Within r²SCAN+rVV10, the etch step (*C)Si(OH)3 + H2O(g) → *CH + Si(OH)4(g) (H2O breaking the last Si-C back bond; once the site has reacted with 2 H2O) on hydrogen-terminated 4H-SiC(0001) with one Si-H bond per top-layer Si atom (0.98 nm² cell) (remark: on the hexagonally stacked one of this polytype's two terraces; charges from the smooth valence density) is found to have a Bader charge of the reacting C atom at the transition state of -2.44 e, a Bader charge of the reacting Si atom at the transition state of 2.93 e, a Bader charge of the reacting O atom at the transition state of -1.34 e and a Bader charge of the reacting H atom at the transition state of 0.65 e.